With DFT (PBE), we obtain for CrFeCoSi in F-43m (remark: doubtful) a lattice parameter along the a axis of 5.657 Å. Calculations on TiZrGe2Si2 in P2 with DFT (PBE) yield a lattice parameter along the a axis of 5.066 Å, a b-axis length of 8.674 Å, a c lattice constant of 5.134 Å and a ∠(a, c) of the conventional cell of 119.4 deg. With DFT (PBE), we obtain for molybdenum incorporated on the zirconium sublattice in ZrHfN2 in P4/mmm (site fraction 1/8) a lattice parameter along the a axis of 3.217 Å, a c lattice constant of 4.551 Å, an average of the 6 shortest interatomic distances from the doping site of 2.285 Å and a volume change per atom of -1.044 %. Calculations on PbSi2N4 in I-42d with DFT (PBE) yield a lattice parameter along the a axis of 6.916 Å and a c lattice constant of 7.052 Å. In the lab, SiO2 (P3221) shows a = 4.91, c = 5.4 Å (α-quartz) and a density of 2.65 g/cm³ (β-quartz (low-temperature, trigonal), 298 K). With DFT (PBEsol), we obtain for α-quartz SiO2 in P3221 a lattice parameter along the a axis of 4.958 Å, a c lattice constant of 5.453 Å, a calculated density of 2.578 g/cm3, a ⟨dNN⟩ of 1.621 Å and an average distance from Si to its 4 nearest neighbors of 1.623 Å. Calculations on arsenic incorporated on the sulfur sublattice in ZnS (zinc sulphide) in Cmc2_1 (biaxial ε∥ = -1% on (10-10), 25% As) with DFT (PBE) yield a lattice parameter along the a axis of 3.808 Å, a b-axis length of 6.796 Å, a c lattice constant of 6.244 Å, an average of the 4 shortest interatomic distances from the doping site of 2.449 Å and a volume change per atom of 1.196 %. With PBE+D3(BJ), we obtain for SnTiSe4 in P2/m a lattice parameter along the a axis of 5.837 Å, a b-axis length of 3.638 Å, a c lattice constant of 6.603 Å, a calculated density of 5.715 g/cm3, a ⟨dNN⟩ of 2.596 Å and a ∠(a, c) of the conventional cell of 90.23 deg. With DFT (PBE), we obtain for gallium incorporated on the aluminum sublattice in AlZr2N MAX phase (site fraction 1/8) a lattice parameter along the a axis of 3.255 Å, a c lattice constant of 14.36 Å, an average of the 12 shortest interatomic distances from the doping site of 3.113 Å and a volume change per atom of -0.171 %. Calculations on sulfur incorporated on the nitrogen sublattice (next to 6 Hf) in TiHf3N4 in R-3m (site fraction 1/16) with DFT (PBE) yield a lattice parameter along the a axis of 3.200 Å, a c lattice constant of 31.23 Å, an average of the 6 shortest interatomic distances from the doping site of 2.455 Å and a volume change per atom of 3.140 %. With PBE+D3(BJ), we obtain for a substitutional iodine impurity in trigonal tellurium (site fraction 1/27) a lattice parameter along the a axis of 4.291 Å, a c lattice constant of 6.094 Å, an average of the 2 shortest interatomic distances from the doping site of 3.101 Å and a volume change per atom of -0.404 %. With DFT (PBEsol), we obtain for Al3Co2 in C2/m a lattice parameter along the a axis of 8.568 Å, a b-axis length of 2.734 Å, a c lattice constant of 6.454 Å and a ∠(a, c) of the conventional cell of 120.4 deg. Calculations on Sn4Cu3Au in Cmce with DFT (PBEsol) yield a lattice parameter along the a axis of 8.326 Å, a b-axis length of 14.54 Å and a c lattice constant of 5.142 Å.